{"formula": "SiCO4", "sg": "C2221, no. 20", "xc": "MACE-MPA-0 (machine-learned potential)", "volume [Å³/atom]": 10.6}
{"formula": "β-trigermanium tetranitride", "case": "+1.6% uniaxial deformation along [0001]", "xc": "HSE06@PBE", "calculated smallest direct gap [eV]": 3.192}
{"formula": "CuAu-ordered Ga2PAs", "xc": "revTPSS", "remark": "doubtful", "mean electron effective mass [m_e]": 0.09}
{"formula": "LaSc2BO6", "sg": "R32, no. 155", "xc": "MACE-MPA-0 (machine-learned potential)", "volume [Å³/atom]": 12.3}
{"formula": "Ag5Ti2F13", "sg": "C2/m, no. 12", "case": "(001) in-plane biaxial strain of +1%", "xc": "PET-MAD-S 1.6 (machine-learned potential)", "energy relative to the unstrained cell [meV/atom]": 0.655, "mean in-plane stress, positive in tension [GPa]": 0.775}
{"formula": "Ta5HfC3Si3", "sg": "Cm", "case": "-3% biaxial strain in the (001) plane, other dimensions held", "xc": "DFT (PBEsol)", "density of states within about 0.4 eV of the Fermi level [states/eV per atom]": 0.387, "energy relative to the unstrained cell [meV/atom]": 41.99, "mean in-plane stress, positive in tension [GPa]": -17.42}
{"formula": "CSi2O6", "sg": "C2", "xc": "MACE-MPA-0+D3(BJ) (machine-learned potential)", "remark": "without LO-TO splitting", "highest zone-center phonon frequency [cm-1]": 1150}
{"formula": "NiCu3Al4", "sg": "Pmmm, no. 47", "xc": "DFT (PBEsol)", "volume [Å³/atom]": 12.6}